{"compound": "hydroxylated α-cristobalite SiO₂(101) with 4.9 single silanols per nm²", "system": "etch step (*NH)(*O)2SiF + CH3F(g) → (*O)2SiF2···*NH(CH3) (CH3F adding across the Si-N back bond; NH in place of one of the site's O neighbours), surface unit cell of 1.63 nm²", "method": "r2SCAN+rVV10", "remark": "not checked against measurements", "adsorption energy before reaction (negative if bound) [eV]": -0.36, "reaction energy referenced to the separated reactants [eV]": -0.58}
{"compound": "gallium(III) arsenide (GaAs)", "space_group": "F4̄3m", "system": "As PKA, 4-fold coordinated by Ga, 144 atoms in the cell, 0 K, knock-on direction ≈3° from [1̄1̄1̄] and 3° from an outward bond vector, Ga atom 2.5 Å ahead and 0.1 Å off that line, one run with recoil energy 10.9 eV", "method": "RPBE on r2SCAN geometries", "remark": "not checked against measurements", "stored energy of the relaxed damage [eV]": 4.44}
{"compound": "gas-phase reaction Lu(OEt)3 → LuH(OEt)2 + MeCHO", "method": "ωB97M(2)//PBE0-D3(BJ)", "remark": "not checked against measurements", "reaction enthalpy ΔH_r at T = 298 K [kJ/mol]": 228.1}
{"compound": "4H-SiC", "space_group": "P63mc", "system": "Sc on Si's site, 4H polytype, quasi-cubic (k) Si site, charge -1", "method": "PBEsol", "remark": "from a small supercell, whose images affect the defect strongly", "d(Sc–C) for the 3 closest C atoms [Å]": 2.09, "spring constant along the Sc–C axis for each of the 3 nearest C atoms [eV/Å²]": 11.2, "Sc–C distance (4th nearest C atom) [Å]": 2.13, "Sc–C stretching force constant for the 4th nearest C atom [eV/Å²]": 9.4}
{"compound": "cubic indium sesquioxide", "system": "In-site Sc (Sc(In)), indium site having 6 oxygen neighbours, mean distance 2.19 Å, excess of spin-up over spin-down worth 1 μB at charge +1 and 0 μB at charge 0", "method": "HSE06", "remark": "the host also self-traps holes; from an extrapolated curve; such barriers missed their lab check, and real ones can be far lower", "classical activation energy for hole capture at charge 0, from the CC diagram [eV]": 0.13, "E_b (Marcus), hole capture, q = 0 [eV]": 0.16}
{"compound": "gas-phase reaction HfEt4 + HF → HfEt3F + C2H6", "method": "CCSD(T)//PBE0-D3(BJ)", "reaction enthalpy ΔH_r at T = 298 K [kJ/mol]": -251.0}
{"compound": "Ta(CH₃O)₃N(a) + H(a) → Ta(CH₃O)₂N(a) + CH₃OH(a) on an ε-TaN(101̄1) slab terminated by N atoms", "method": "rev-vdW-DF2", "remark": "this method puts whole depositions too far uphill", "reaction energy E_rxn, non-interacting separate adsorbates [eV]": 1.07}
{"compound": "clean p(2×2)-reconstructed Ge(100) surface with asymmetric (buckled) dimers after uptake of 6.3 HF/nm²", "system": "removal of one surface atom as GeF2(g), surface unit cell of 1.28 nm²", "method": "HSE06//r2SCAN+rVV10", "remark": "not checked against measurements; a rebuilt layer, which a real surface needn't reach; an upper bound", "E_rem, lowest value among the sites found, any ligands sourced from the surface [eV]": 2.06}
{"compound": "parallel bilayer of H-MoTe2 midway between AbA BcB and AbA CaC stacking", "system": "site letters run upward through the stack, cations lowercase and anions uppercase", "method": "rev-vdW-DF2", "remark": "not checked against measurements; sensitive to the choice of valence shells", "energy relative to AbA BcB stacking [meV per unit cell]": 22.48, "vertical separation between the closest atomic planes of neighboring layers [Å]": 3.591}
{"compound": "bare AlN (101̄0) substrate", "system": "C atom (in C6H18HfN3; bonded to 3 H and N; C-N 1.48 Å; one of 5 alike) of the adsorbed product of the step Hf(NMe2)4 → Hf(NMe2)3* + NMe2*, 1.08 nm⁻² coverage", "method": "r2SCAN+rVV10", "remark": "the product may have lower forms", "minimum C–H bond length [Å]": 1.09, "length of the longest carbon–hydrogen bond [Å]": 1.10, "perpendicular height above the outermost heavy atom of the adsorbate-free substrate [Å]": 2.5}
{"compound": "Al₂O₃ on arsenic-terminated (001) In₀.₅Ga₀.₅As", "system": "Ga atom (bonded to 4 As at 2.48 to 2.50 Å; 8.4 Å into the In0.5Ga0.5As from the interface) in a stack", "method": "HSE06", "remark": "one small model of the interface; the alloy is an ordered stand-in", "net charge on Ga from ground-state IAO population analysis [e]": 0.10}
{"compound": "gas-phase reaction (CH3)3CNH2 → CH3C(CH2)CH3 + NH3", "method": "transition-state theory on ωB97M-V//PBE0-D3(BJ) with Lindemann falloff", "remark": "this method missed its lab check on main-group rates", "log10 of the rate coefficient in s⁻¹ at 300 °C with N₂ as bath gas at 100 Pa": -12.8}
{"compound": "aqueous reaction H3PO4 + Zn(OH)(OSn(OH)3)(H2O)2 → Zn(OH)(OP(O)(OH)2)(H2O)2 + Sn(OH)4", "system": "1 M in pure H2O, no dissociation, no explicit solvent waters", "method": "PBE0-D3(BJ)/SMD//B3LYP-D4", "remark": "checked against only a few measurements", "Gibbs free energy of reaction at 25 °C [kJ/mol]": -74.3}
{"compound": "a-InGaZnO (In:Ga:Zn = 1:3:6)", "system": "Ga atom (bonded to 4 O at 1.82 to 1.88 Å), quenched structure 1, no defects", "method": "HSE06 on r2SCAN geometries", "remark": "such values missed their lab check; a learned potential made the glass", "⁷¹Ga quadrupole coupling C_Q (eQV_zz/h) [MHz]": -11.5}
{"compound": "V_O in a-In-Ga-Zn-O (In:Ga:Zn = 5:1:6)", "system": "N = 162 atoms, sample 4, E_F − E_CBM = 0, with respect to ½O₂", "method": "r2SCAN", "remark": "a learned potential made the glass; not checked against measurements", "combined formation (lowest) and long-range migration energy, E_f + E_b, in the +2 charge state [eV]": 3.22}
{"compound": "ZrCp2Me2 adsorbed on hydroxylated α-Al2O3(0001), with 15.3 bridging OH per nm²", "system": "coverage 0.73 × 10¹⁴ cm⁻², molecular state", "method": "r2SCAN+rVV10", "shortest nonbonded H···O distance between adsorbate H and surface O [Å]": 2.29, "largest Δr(Zr–C) upon adsorption [Å]": 0.014}
{"compound": "BaRu4Sb12", "space_group": "Im-3", "system": "r2SCAN structure", "method": "r2SCAN", "average Fermi velocity [×10⁵ m/s]": 3.14}
{"compound": "gas-phase ion-pair formation e⁻ + c-C5H10 → C5H9⁺ (SMILES [CH]1CCCC1) + H⁻ + e⁻", "system": "parent molecule: cyclopentane", "method": "B2GP-PLYP-D3(BJ)//ωB97X-D3(BJ)", "remark": "not checked against measurements", "E_th (thermochemical, 0 K) [eV]": 10.57}
{"compound": "a-InGaZnO₄ (cooling rate 270 K/ps)", "system": "O atom (bonded to 1 Ga and 3 Zn; 3.00 Å from the defect) at an O vacancy holding one H (charge +1; as H on metal; the missing O was bonded to 2 In and 2 Zn; nearest metals Zn at 2.0 Å, Zn at 2.0 Å, In at 2.1 Å, Zn at 3.2 Å and Ga at 3.3 Å)", "method": "LAK on r2SCAN geometries", "remark": "such values missed their lab check; a learned potential made the glass; includes a lasting rearrangement of the glass", "NQCC C_Q for ¹⁷O [MHz]": -3.19}
{"compound": "β-trisilicon tetranitride", "system": "N-site Ge (Ge(N)), 3-fold Si-coordinated N site, mean distance 1.74 Å, total magnetic moment 1 μB for q = 0 and 0 μB for q = -1, metastable configuration for q = 0", "method": "HISS", "remark": "one charge is never the lowest (negative U); it has rearranged away from the named sites; one vibration describes it poorly; such barriers missed their lab check, and real ones can be far lower", "Marcus-theory energy barrier to electron capture, initial charge 0 [eV]": 0.96, "E_b (Marcus), hole capture, q = -1 [eV]": 0.69}
{"compound": "gaseous ScClBr", "system": "name: bromochloroscandium", "method": "ωB97M-V//ωB97X-D3(BJ)", "remark": "not checked against measurements", "adiabatic electron affinity (EA_a) [eV]": 1.60}
{"compound": "zinc(II) oxide (ZnO)", "system": "O-site P (P(O)), charge -1, defect conc. 1E20 cm-3, w/o free-carrier scattering", "method": "r2SCAN + T-matrix and Boltzmann transport", "remark": "this method missed its lab check on dopants that give free carriers; the defect's scattering is probably a little low; the change in the bonds probably reaches beyond the atoms calculated; the longest shear waves are probably too slow", "defect contribution to the mean phonon scattering rate at 0.5 THz [ns⁻¹]": 0.037, "defect contribution to the mean phonon scattering rate at 1 THz [ns⁻¹]": 0.65}
{"compound": "aqueous cleavage of the Si-Si bond of SiH2(OH)-SiH2CH3 (a cluster model of carbon-doped silicon) by HF", "system": "3 additional explicit H₂O, etchant at 1 mol L⁻¹, associative reaction path", "method": "r2SCAN-D4/SMD//B3LYP-D4", "remark": "this method missed its lab check", "Gibbs free energy of the reactant complex relative to the separated reactants at 25 °C [kJ/mol]": 16.8, "ΔG_IM relative to the sum of the isolated reactants (adduct intermediate, T = 25 °C) [kJ/mol]": 55.4, "ΔG(separated reactants → TS2) at 25 °C (H transfer with Si–Si bond breaking) [kJ/mol]": 97.3, "G(product complex) − G(separated reactants) at 25 °C [kJ/mol]": -97.0}
{"compound": "Si(100)-2×1 with both atoms of every dimer capped by a single H", "system": "reaction Si-H* + Si2Cl6 → Si-Si(SiCl3)Cl2* + HCl (ligand exchange on a hydrogen-ended surface; SiCl3 = trichlorosilyl), surface cell area 1.18 nm²", "method": "HSE06-D3(BJ)//r2SCAN+rVV10", "remark": "not checked against measurements", "adsorption energy before reaction (negative if bound) [eV]": -0.69, "overall reaction energy, from separated reactants to separated products [eV]": 0.03, "energy of the separated products relative to the separated reactants, at the best site found [eV]": -0.07, "E_rxn with the gaseous product still adsorbed, relative to the separated reactants [eV]": 0.01, "desorption energy of the gas-phase product [eV]": 0.01}
{"compound": "the reaction HCOOH* + F* → HCOO* + HF* on Mo(110) precovered with 10.7 F per nm²", "system": "1.12 nm² cell", "method": "optB88-vdW//rev-vdW-DF2", "remark": "not checked against measurements; the layer rearranges into a higher form than its reference, and a lower one may exist; an adsorbed state may be short-lived; the layer has a lower arrangement that the search missed", "reaction energy E_rxn, non-interacting separate adsorbates [eV]": 0.17}
{"compound": "rhodium cluster (n = 4) on a monolayer MoSe₂ support", "system": "most stable cluster geometry obtained, surface reaction not included", "method": "HSE06+D3(BJ)//r2SCAN+rVV10", "remark": "the same calculation in r2SCAN+rVV10 missed its lab check; rests on an intact structure that is metastable against reacting with the surface", "fragmentation energy, N → 2 + 2 atoms, both fragments adsorbed [eV]": 1.47}
{"compound": "gas-phase dissociative attachment (e + Rh(SiH₃)(CO)₂ → SiH₃ + Rh(CO)₂⁻)", "method": "B2GP-PLYP-D3(BJ)//ωB97X-D3(BJ)", "remark": "not checked against measurements", "E_th (thermochemical, 0 K) [eV]": 0.51}
{"compound": "AlH₃(N(CH₃)₃) surface species on Al-terminated Al₃Ti(110)", "method": "rev-vdW-DF2", "vibrational zero-point energy change accompanying adsorption [eV]": 0.02, "adsorbate net charge from Bader charge analysis [e]": -1.18, "adsorbate-induced work function change, one adsorbate per 1.4 nm² [eV]": -1.03, "largest harmonic frequency of the adsorbed species [cm⁻¹]": 3055}
{"compound": "[Co(NH₃)(OH)(H₂O)₄]²⁺(aq)", "system": "singlet octahedral complex", "method": "ωB97M-V/SMD//B3LYP-D4 with 12 explicit outer waters", "total IAO charge of the explicit outer hydration shell [e]": 0.53}
{"compound": "reaction Ir(CH3C(O)CHC(CH2)O)(acac)2* → Ir(acac)2* + CH3C(O)CHC(CH2)O* on Si-terminated IrSi(011) (axes b < a < c)", "system": "acac: acetylacetonate", "method": "r2SCAN+rVV10//rev-vdW-DF2", "remark": "the same calculation in rev-vdW-DF2 missed its lab check; the barrier may be too low, as DFT didn't follow the whole path; DFT didn't follow the whole path", "E_TS − E_IS, with the adsorbed reactant as initial state [eV]": 1.29}
{"compound": "an antiparallel bilayer of PtSe2 midway between AbC AcB and AbC BaC stacking", "system": "under a vertical pressure of 4 GPa, sites lettered from the bottom, anions in capitals", "method": "rev-vdW-DF2", "remark": "not checked against measurements; sensitive to the choice of valence shells", "stacking energy (enthalpy) referenced to AbC AcB [meV per unit cell]": 67.78, "vertical separation between the closest atomic planes of neighboring layers [Å]": 2.580}
{"compound": "non-crystalline In-Ga oxide of metal composition In:Ga = 3:1", "system": "In atom (neighbours O at 2.12, 2.12, 2.18, 2.19 and 2.23 Å; nearest metal Ga at 3.30 Å; 5.07 Å from the defect) at an O vacancy (charge +1; the missing O was bonded to 4 In; nearest metals In at 2.0 Å, In at 2.2 Å, In at 2.3 Å, In at 3.0 Å and Ga at 3.2 Å)", "method": "HSE06 on r2SCAN geometries", "remark": "a learned potential made the glass; it may ionize in a larger cell; this form is never the stable one in HSE06", "integrated s spin density within the atom's PAW sphere [electrons]": 0.005, "p-projected spin density integrated over the atomic PAW sphere [electrons]": 0.000, "local d spin magnetization in the PAW sphere [electrons]": 0.000}